First-principles data

We ran r²SCAN on NaBa(BH4)2 (#166) and found that its density ρ is 2.50 g/cm³, its cohesive energy Ec is 3.23 eV atom⁻¹ and its total density of states (TDOS) at EF is 0.17 per eV per atom.
We ran r²SCAN on Ca2MgN2 (Cmc21) and found that its density ρ is 2.98 g/cm³, its formation energy ΔEcp relative to the most competing phases is 58 meV atom⁻¹ and its cohesive energy Ec is 4.00 eV atom⁻¹.
We ran r2SCAN+U on CuNiF6 (R-3) and found that its density ρ is 4.37 g/cm³ and its formation energy ΔEcp relative to the most competing phases is 21 meV atom⁻¹.
We ran r²SCAN on KMnTe2 (#119) and found that its density ρ is 4.31 g/cm³, its formation energy ΔEcp relative to the most competing phases is 127 meV atom⁻¹, its cohesive energy Ec is 2.90 eV atom⁻¹ and its total density of states (TDOS) at EF is 0.38 per eV per atom.
We ran r2SCAN+D4 on GaAlCl4 (gallium(I) tetrachloroaluminate) (#121) and found that its density ρ is 2.34 g/cm³ and its formation energy ΔEcp relative to the most competing phases is 21 meV atom⁻¹.
We ran r²SCAN on Dy2O2Te (I4/mmm) and found that its density ρ is 8.46 g/cm³ and its formation energy ΔEcp relative to the most competing phases is -127 meV atom⁻¹.
As measured, VH (phase not stated) has a density of 5.4 g/cm³. We ran r²SCAN on VH (vanadium monohydride) (#119) and found that its density ρ is 5.23 g/cm³, its formation energy ΔEcp relative to the most competing phases is 13 meV atom⁻¹, its cohesive energy Ec is 3.77 eV atom⁻¹ and its total density of states (TDOS) at EF is 0.13 per eV per atom.
We ran r2SCAN+rVV10 on AgBaO2 (#63) and found that its density ρ is 6.48 g/cm³, its formation energy ΔEcp relative to the most competing phases is 65 meV atom⁻¹, its cohesive energy Ec is 4.38 eV atom⁻¹ and its total density of states (TDOS) at EF is 0.16 per eV per atom.
We ran r2SCAN+rVV10 on As2Te2IBr (#156) and found that its density ρ is 5.59 g/cm³, its formation energy ΔEcp relative to the most competing phases is 4 meV atom⁻¹ and its cohesive energy Ec is 2.53 eV atom⁻¹.
We ran r2SCAN+D4 on Au4P2S6 (#12) and found that its density ρ is 6.38 g/cm³ and its formation energy ΔEcp relative to the most competing phases is 69 meV atom⁻¹.
When ScRh3H5 (#111) is calculated with r²SCAN, the density ρ is 7.76 g/cm³, the formation energy ΔEcp relative to the most competing phases is 90 meV atom⁻¹, the cohesive energy Ec is 3.88 eV atom⁻¹ and the total density of states (TDOS) at EF is 0.46 per eV per atom.
When AuSnBi (#216) is calculated with r²SCAN, the density ρ is 10.68 g/cm³, the formation energy ΔEcp relative to the most competing phases is 107 meV atom⁻¹, the cohesive energy Ec is 2.97 eV atom⁻¹ and the total density of states (TDOS) at EF is 0.39 per eV per atom.
We ran r²SCAN on Ac2ThO4Te (P4/mmm) and found that its density ρ is 8.85 g/cm³, its formation energy ΔEcp relative to the most competing phases is 35 meV atom⁻¹ and its cohesive energy Ec is 6.92 eV atom⁻¹.
When Mg2GaSbO6 (#146) is calculated with r²SCAN, the density ρ is 5.38 g/cm³, the formation energy ΔEcp relative to the most competing phases is 26 meV atom⁻¹ and the cohesive energy Ec is 4.87 eV atom⁻¹.
We ran r²SCAN on Mo2O6·H2O (#9) and found that its density ρ is 3.72 g/cm³, its formation energy ΔEcp relative to the most competing phases is 46 meV atom⁻¹ and its cohesive energy Ec is 5.00 eV atom⁻¹.
We ran r²SCAN on ScHf2Sb (#82) and found that its density ρ is 9.59 g/cm³, its formation energy ΔEcp relative to the most competing phases is 74 meV atom⁻¹, its cohesive energy Ec is 5.35 eV atom⁻¹ and its total density of states (TDOS) at EF is 0.79 per eV per atom.